DFT results

Within r²SCAN ΔSCF on HSE06 geometries, an O atom (bonded to 3 Al at 1.73 to 2.00 Å; 4.0 Å from the defect's centre; 2.6 Å into the amorphous Al2O3 from the interface) at interstitial H (charge -1; 0.3 Å into the amorphous ZrO2 from the interface) in a stack of amorphous ZrO$_{2}$/amorphous Al$_{2}$O$_{3}$ heterostructure (remark: atoms' shifts narrowly missed their lab check; one small model of the interface; includes this model's interface dipole) is found to have a ΔBE(O 1s) vs. the interior mean of defect-free amorphous ZrO$_{2}$ of 0.23 eV.
An O atom (bonded to 2 Si at 1.62 to 1.63 Å with an angle of 120°; 2.7 Å from the defect's centre; 5.8 Å into the amorphous SiO2 from the interface) at an O vacancy (charge 0; 5.1 Å into the amorphous SiO2 from the interface) in a stack of SiO2 on Si(111) was studied in HSE06 ΔSCF (remark: atoms' shifts narrowly missed their lab check; one small model of the interface), where its ΔBE(O 1s) vs. the interior mean of defect-free amorphous SiO$_{2}$ equals -0.10 eV.
An O atom (bonded to 1 H at 1.07 Å and 3 Ga at 1.92 to 2.09 Å; bonded to the added H; 3.7 Å into the β-Ga2O3 from the interface) at an O vacancy with added H (charge +3; 4.6 Å into the β-Ga2O3 from the interface) in a stack of a-Al$_{2}$O$_{3}$/β-Ga$_{2}$O$_{3}$($\bar{2}$01) was studied in r²SCAN ΔSCF on HSE06 geometries (remark: atoms' shifts narrowly missed their lab check; one small model of the interface; the glass has partly ordered; includes a wider rearrangement of the stack; atoms move off their sites; the passivant doesn't stay bonded at the defect), where its core-level O 1s binding-energy shift (relative to the mean line inside the β-Ga2O3 without the defect) equals 2.45 eV.
Interstitial F next to interstitial O in diamond cubic Si (Fd-3m) (charge -1, atom: O with 2 Si at 1.65 Å, part of the defect) was studied in HSE06 ΔSCF on r²SCAN geometries (remark: such values missed their lab check; one k-point can split like atoms by about 0.3 eV), where its O 1s core-level binding energy shift relative to interstitial O in charge state 0 equals -0.56 eV.
Within PBEsol ΔSCF on r²SCAN+rVV10 geometries, an O atom (in C2H5O3Zn; bonded to 2 O) of the adsorbed product of the step O-ZnEt* + O3 → O-Zn(CH2CH2-OOOH)* (earlier: ZnEt2 binds at O-H and loses Et as C2H6) on hydroxylated wurtzite ZnO(0001) (5.6 bridging OH/nm²) (surface concentration Γ = 0.92 nm⁻²) (remark: not checked against measurements; the slab has an unscreened polarization field; the product may have lower forms; less sure, as electrons probably drifted into a level that the hole pulls down) is found to have a core-level O 1s binding-energy shift (relative to O bonded to 2 O in gaseous O3) of -9.09 eV.
Within PBEsol ΔSCF on r²SCAN geometries, a Zn interstitial (Zn$_{\mathrm{i}}$) in GaInO$_{4}$Zn (P2/m, monoclinic) (Ga and Zn ordered in rows, charge +2, on the In site with 6 O at 2.17 to 2.23 Å, atom: O with 2 Zn at 1.94 to 2.13 Å and 2 In at 2.19 Å, 1.9 Å from the defect) (remark: such values missed their lab check; metastable, as the same atoms form a lower defect) is found to have an O 1s core-level shift relative to the same site in the perfect crystal of 0.82 eV and a ΔE$_{B}$(O 1s) relative to the perfect-crystal O site average of 0.58 eV.
An O atom (bonded to 2 Ga at 1.88 to 1.89 Å and 1 In at 2.07 Å; 1.1 Å into the amorphous InGa3Zn2O8 from the interface) in a stack of amorphous Al$_{2}$O$_{3}$/amorphous InGa$_{3}$Zn$_{2}$O$_{8}$ heterostructure was studied in HSE06 ΔSCF (remark: atoms' shifts narrowly missed their lab check; one small model of the interface), where its O 1s chemical shift from the average binding energy in the bulk-like region of the amorphous InGa$_{3}$Zn$_{2}$O$_{8}$ equals -0.08 eV.
Within PBEsol ΔSCF on r²SCAN+rVV10 geometries, an O atom (in Cl2MoO; bonded to Mo, and to Ru of the surface) of the adsorbed product of the step MoO2Cl2 → MoOCl2* + O* on bare Ru(0001) slab (surface concentration Γ = 0.99 nm⁻²) (remark: not checked against measurements; the product may have lower forms) is found to have an O 1s core-electron binding energy shift (ΔCEBE) relative to O bound to Mo in an isolated MoO$_{2}$Cl$_{2}$ molecule once the adsorbate-free substrate's work function is added of -2.90 eV.
Within r²SCAN ΔSCF on r²SCAN+rVV10 geometries, an O atom (in a molecule with no bond to the surface; bonded to H and C; donating an H bond to O) of intact adsorbed hexafluoroacetylacetone (enol) on SiO$_{2}$ (amorphous, Si-CH$_{3}$ coverage 4.1 nm⁻²) (surface concentration Γ = 0.69 nm⁻²) (remark: not checked against measurements; one small patch, and a learned potential made the glass; at best metastable, as a reacted form is lower) is found to have a core-level O 1s binding-energy shift (relative to O bonded to H and C in gaseous Hhfac) of -1.30 eV, an initial-state part of the O 1s shift (relative to O bonded to H and C in gaseous Hhfac) of -0.29 eV and a final-state (screening) part of the O 1s shift (relative to O bonded to H and C in gaseous Hhfac) of -1.01 eV.
Within HSE06 ΔSCF on r²SCAN+rVV10 geometries, an O atom (bonded to W) of intact adsorbed WOF4 on α-Al$_{2}$O$_{3}$ (0001) (hydroxylated, bridging OH: 15.3 nm⁻²) (surface concentration Γ = 0.73 nm⁻²) (remark: not checked against measurements; less sure, as electrons probably drifted into a level that the hole pulls down) is found to have a chemical shift ΔE$_{b}$ of the oxygen 1s binding energy relative to oxygen bonded to tungsten in WOF$_{4}$ vapour of -2.94 eV.
Within r²SCAN ΔSCF, an O atom (bonded to 4 Hf at 2.03 to 2.54 Å; 0.2 Å from the defect's centre; 4.2 Å into the amorphous HfO2 from the electrode's outer plane) at an O vacancy (4.2 Å into the amorphous HfO2 from the electrode's outer plane) in a stack of amorphous HfO2 between TiN(001) electrodes with 5.2 more O per nm² (remark: atoms' shifts narrowly missed their lab check; one small model of the interface; the stack has a lower, rebuilt form; includes a wider rearrangement of the stack; atoms move off their sites; the defect has rebonded away from its first site) is found to have a XPS binding-energy shift of O 1s from the same atom's defect-free value of 0.31 eV.
Within LAK ΔSCF on r²SCAN geometries, an O atom (of a hydroxyl; neighbours Zn at 1.91 Å (which has 4 O), Zn at 1.95 Å (4 O), Zn at 2.07 Å (4 O); H at 1.017 Å; 1.02 Å from the defect) at interstitial H (charge +1; as a hydroxyl; nearest metals Zn at 2.2 Å, Zn at 2.4 Å, Zn at 2.5 Å, Ga at 2.7 Å and Zn at 2.9 Å) in amorphous Ga-Zn oxide (Ga:Zn = 2:1) (remark: a learned potential made the glass; without the cell's charged background, about 0.2 eV higher per unit of positive charge) is found to have an O 1s core-level shift (CLS) from the mean O binding energy in the pristine film of 1.29 eV.